Simulation summary

[GGA-PBEsol] RbLiS [P4/nmm], (100) surface, 6.5 Å film: γ_surf = 0.43 J m-2
[GGA-PBE] WN [P63mc], (10-10) surface, 7.6 Å film: γ_surf = 1.31 J m-2
[GGA-PBEsol] Fe1 S1 Sb1 (010) [#14], 8.8 Å thick film (remark: doubtful): γ_surf = 1.21 J m-2
[PET-OMat-S (machine-learned potential)] RhCuAl2 [P4/mmm], (110) surface, 4.2 Å film: γ_surf = 1.38 J m-2
[GGA-PBE] Pb3SSeTe [P3m1], (11-20) surface, 4.4 Å film: γ_surf = 0.17 J m-2
[GGA-PBE] Al1 Ni1 (11-20) [#166], 6.8 Å thick film: γ_surf = 1.71 J m-2
[GGA-PBEsol] Mo2 Nb1 (100) [#69], 8.0 Å thick film (remark: doubtful: it includes the strain energy of another functional's geometry): γ_surf = 3.41 J m-2
[GGA-PBE] Fe1 Mn1 Ni1 Pd1 (100) [#40], 6.5 Å thick film: γ_surf = 1.53 J m-2
[PET-MAD-S 1.6 (machine-learned potential)] ordered In0.6Al0.4As (11-20) [#160], 4.2 Å thick film: γ_surf = 0.53 J m-2
[MACE-MPA-0 (machine-learned potential)] TiGeO4 [Pmn21], (100) surface, 7.3 Å film: γ_surf = 1.56 J m-2
[PET-MAD-S 1.6 (machine-learned potential)] α-AgGaO2 (11-20), 4.5 Å thick film: γ_surf = 1.17 J m-2
[rev-vdW-DF2] Au1 In1 Se1 Te1 (11-20) [#160], 6.8 Å thick film (remark: doubtful: it includes the strain energy of another functional's geometry): γ_surf = 0.31 J m-2
[GGA-PBE] Al1 B2 N3 (010) [#8], 7.9 Å thick film: γ_surf = 1.29 J m-2
[r²SCAN] rutile GeO2 [P42/mnm], (001) surface, 4.3 Å film (remark: doubtful: it includes the strain energy of another functional's geometry): γ_surf = 2.61 J m-2
[r2SCAN+rVV10] TiTaRu2 [P4/mmm], (110) surface, 8.7 Å film (remark: doubtful: it includes the strain energy of another functional's geometry): γ_surf = 2.69 J m-2
[EAM (force field)] Ta1 W1 (010) [#65], 18.5 Å thick film: γ_surf = 2.26 J m-2